Compound, System, Functional, Remark, "Lowest segregation energy, referenced to a substitutional site in bulk RuAl (negative values favour segregation) [eV]"
"RuAl (CsCl prototype), Σ3 (111)[1-10] symmetric tilt grain boundary, W on Al site", one solute atom per 0.62 nm², DFT-r2SCAN, not checked against measurements, 0.69